Calculated properties

O3-type NaCrS2 (R-3m), (11-20) surface, 7.1 Å film | r2SCAN | EA: 4.05 eV
LiTiO2 (I41/amd), Hf substituting for Ti, 1 in 8 | PBE | mean density of states in a window of roughly ±0.4 eV centred on EF: 0.311 states/eV per atom
zinc-blende BN (110), d_slab = 5.1 Å | PBE | average distance from each atom to its closest neighbor: 1.485 Å | separation of the film's two opposite outermost atomic planes: 3.820 Å | shortest interatomic distance: 1.461 Å
TiW3 (100) (C2/m, #12), d_slab = 8.9 Å | PBEsol | mean density of states in a window of roughly ±0.2 eV centred on EF: 0.965 states/eV per atom
ThCr2Si2-type BaCo2As2 (I4/mmm, #139) | CHGNet 0.3.0 (machine-learned potential) | cell volume per atom: 19.9 Å^3/atom
NbSiC2 (R3m, #160), Si-site Bi, substituted fraction x = 1/7 | PBEsol | lattice constant a: 3.224 Å | cell parameter along the c axis: 16.91 Å | average of the 4 shortest interatomic distances from the doping site: 2.357 Å | ΔV/V (per-atom volumes): 4.446 %
GaAlO3 (R3c), Si substituting for Ga, 1 in 8 | PBEsol | lattice constant a: 4.892 Å | cell parameter along the c axis: 13.24 Å | average of the 6 shortest interatomic distances from the doping site: 1.838 Å | ΔV/V (per-atom volumes): 0.343 %
CdSeO3 (Pnma, #62), Se-site Sb, x_Sb = 25% | HSE06@PBE | calculated width of the largest electronic gap close to EF: 2.398 eV | calculated occupied-unoccupied gap: 1.048 eV | total spin magnetic moment of the cell: 1 μ_B | highest spin moment of any atom: 0.207 μ_B
Hf2ZrS6 (C2/m, #12), free-standing 2D crystal, 1-layer | PBE+D3(BJ) | cleavage energy: 0.40 J/m^2
MgSn5O6 (Pm, #6), free-standing 2D crystal, 1-layer | HSE06@PBE (remark: doubtful) | EA: 2.07 eV
cinnabar HgTe (P3121) | PBEsol | lattice constant a: 4.511 Å | cell parameter along the c axis: 10.18 Å
Ti3Ta3Al2C4 (P-3m1, #164) | PBEsol | mean density of states in a window of roughly ±0.4 eV centred on EF: 0.309 states/eV per atom